{"formula": "B32 lithium aluminide", "case": "neutral native Li interstitial (Li_{i}), supercell size: 32 atoms", "xc": "LDA", "density of states within about 0.4 eV of the Fermi level [states/eV per atom]": 0.220}
{"formula": "TaNbO5", "sg": "P21/m", "case": "neutral Ta vacancy, 28-atom cell", "xc": "PBE", "net spin moment of the cell [μB]": 5, "largest spin moment on one atom [μB]": 0.835}